DFT results

r²SCAN+rVV10 run on 1L-SiSe in the SnS-type phase, lowest-energy structure from a 2×2 supercell search, polar-phase lattice, space group P1 (remark: not checked against measurements; only roughly relaxed, and may have returned to the polar or another known form) finished: magnitude of ΔV across it = 0.15 V, height difference h between the uppermost and lowermost atomic planes = 4.03 Å